Computed values

According to Stillinger-Weber (force field), wurtzite ZnS in P63mc (+2.25% uniaxial strain along [0001]) has an energy relative to the unstrained cell of 1.943 meV/atom and a uniaxial stress, positive in tension of 1.417 GPa. According to LAK, a sheet of ZrSe2 has a lowest optical phonon at the zone centre (negative if imaginary) of 104.4 cm⁻¹. According to DFT (LDA), rhombohedral In2Ga2AlN5 in R3m, no. 160 (uniaxial [11-20] strain of +3%, laterally clamped) has a mean electron mass of 0.26 electron masses. According to PET-OMAD-S (machine-learned potential), rhombohedral Hg2Zn2SeTe3 in R3m, no. 160 has a lowest optical phonon at the zone centre (negative if imaginary) of 18.36 cm⁻¹. At the PBE0 level, In5AlAs6 in Cm (on the lattice of In5AlSb6) shows a theoretical smallest direct gap of 0.299 eV. At the DFT-PBEsol level, tetragonal In in I4_1/amd, no. 141 (remark: without LO-TO splitting) shows a top optical phonon of 121 cm⁻¹. At the PET-MAD-S 1.6+D3(BJ) (machine-learned potential) level, orthorhombic RuAsP in Pmn2_1, no. 31 (uniaxial strain ε = -2.25% along [001]) shows a lowest optical phonon at the zone centre (negative if imaginary) of 127.4 cm⁻¹. At the DFT-HSE06 level, cubic Tl3CeF6 in Fm-3m, no. 225 (at 1.5 GPa) shows a net moment of 0.1 μB per atom. At the DFT-PBE level, monoclinic PtWSe4 in P2/m, no. 10 (same cell size and shape as PtWS4) shows a density of states within about 0.2 eV of the Fermi level of 0.608 states/eV per atom. At the DFT-PBEsol level, cubic Zn2SmNd in Fm-3m, no. 225 shows a density of states within about 0.2 eV of the Fermi level of 3.853 states/eV per atom, a mean Fermi velocity of 0.865 10⁵ m/s, a spin polarisation near the Fermi level of 84.77 % and a largest spin moment on one atom of 5.670 μB. At the rVV10 level, trigonal Al2NCl in P3m1, no. 156 (at 4 GPa) (remark: doubtful) shows a density of states within about 0.4 eV of the Fermi level of 0.153 states/eV per atom. According to PET-OMAD-S (machine-learned potential), orthorhombic TiRh2CuAl8 in Cmmm, no. 65 (uniaxial strain ε = +1.5% along [001]) has an energy relative to the unstrained cell of 2.396 meV/atom and a uniaxial stress, positive in tension of 2.833 GPa. At the SevenNet-l3i5 (machine-learned potential) level, cubic Ba2NbRuO6 in Fm-3m, no. 225 shows a volume of 14 Å³ per atom. According to DFT-PBEsol, Mg2TlAlCl8 in Cmmm (at 0.5 GPa) has a volume of 24 Å³ per atom. According to GFN1-xTB (tight binding), orthorhombic GeSi4C5 in Imm2, no. 44 has a theoretical band gap of 2.0 eV. According to DFT-PBE, orthorhombic Fe3Co4Mn5 in Pmmm, no. 47 (remark: doubtful) has a volume of 11 Å³ per atom. At the DFT-PBEsol level, tetragonal Cr2CN in P4/mmm, no. 123 (remark: not the ground state) shows an energy of formation of -0.2 eV per atom. At the PET-OMAD-S (machine-learned potential) level, monoclinic Zn3S2Se in Cc, no. 9 shows a volume of 20 Å³ per atom. According to PET-OMat-S (machine-learned potential), a sheet of HfSeTe (+1.2% biaxial strain in its plane) has a lowest optical phonon at the zone centre (negative if imaginary) of 42.12 cm⁻¹. At the DFT-HSE06 level, cubic Rb2TiCl6 in Fm-3m, no. 225 (same cell size and shape as Rb2ZrCl6) shows a theoretical smallest direct gap of 3.579 eV. According to DFT-r2SCAN, TaNbAs2 in Pm has a density of 8.783 g/cm³, a mean distance to the nearest neighbour of 2.524 Å, a lattice constant a of 6.481 Å, a lattice constant b of 3.305 Å, a lattice constant c of 11.22 Å and a β of the conventional cell of 90.02 °. According to DFT-PBE, hexagonal ScVPSb in P6_3mc, no. 186 (at 15 GPa) has a lattice constant a of 3.486 Å, a lattice constant c of 12.67 Å, a density of 6.195 g/cm³, a mean distance to the nearest neighbour of 2.436 Å, a shortest distance from P to its first shell of neighbours of 2.306 Å and a longest distance from P to its first shell of neighbours of 2.466 Å. At the PET-MAD-S 1.6 (machine-learned potential) level, BiNb2Ge2Sb in P4mm (+0.8% biaxial strain in the (100) plane) shows an energy relative to the unstrained cell of 1.554 meV/atom and a mean in-plane stress, positive in tension of 1.526 GPa. According to CHGNet 0.3.0 (machine-learned potential), CaMg9Co2 in P6/mmm (+0.8% uniaxial strain along [1-100]) has a volume of 22 Å³ per atom.